According to DFT (r2SCAN), ordered RuAl0.5Ga0.5 (space group P4/mmm) (remark: without LO-TO splitting) has a top zone-centre optical mode of 331 1/cm.

According to DFT-PBEsol, Y2Sc3N5 (space group C2/m) (remark: without LO-TO splitting) has a top zone-centre optical mode of 598 1/cm.

According to PET-MAD-S 1.6 (machine-learned potential), CaYPt2 (space group P4/mmm) (remark: without LO-TO splitting) has a top zone-centre optical mode of 228 1/cm.

At the DFT (r2SCAN) level, CrSn4 (space group Im-3m) (on the lattice of CrAl4) (remark: without LO-TO splitting) shows a top zone-centre optical mode of 433 1/cm.

At the hybrid DFT (HSE06) level, Nb2Co (space group I4/mcm) (remark: without LO-TO splitting) shows a top zone-centre optical mode of 318 1/cm.

According to DFT-PBEsol, IrSnS (space group P2_1/c) (remark: without LO-TO splitting) has a top zone-centre optical mode of 428 1/cm.

At the DFT (r2SCAN) level, Ag4CuAu3P4 (space group I-42m) (remark: without LO-TO splitting) shows a top zone-centre optical mode of 309 1/cm.

At the BEEF-vdW level, Mg2Cu6B (space group Fm-3m) (remark: without LO-TO splitting) shows a top zone-centre optical mode of 542 1/cm.